## MnCoPtGa (F-43m), (110) surface, 4.2 Å film
LDA results
work function: 4.76 eV

## monoclinic magnesium wolframate, Lu-for-W substitution, 1 in 8
LDA results
net spin moment of the cell: 3 μB
largest spin moment on one atom: 0.541 μB